DFT results

PBEsol predicts that Ni1 Pt1 Zr2 (No. 123) has a ρ of 10.62 g cm⁻³, a mean nearest-neighbour distance of 2.791 Å, an a-axis lattice constant of 3.277 Å, a unit-cell parameter c of 6.352 Å and an average distance from the Ni site to its 8 nearest neighbors of 2.772 Å.

PBE predicts that sodium bismuth disulfide (NaBiS₂) (No. 123) has a ρ of 5.272 g cm⁻³ and a mean nearest-neighbour distance of 2.779 Å.